Co₂PdPbO₄ [P2/m]
functional: PET-MAD-S 1.6 (machine-learned potential)
B_0: 182 GPa

MgLaLuO4 [I4mm], at 1.5 GPa
functional: DFT (PBEsol)
V/N: 12.3 Å³ per atom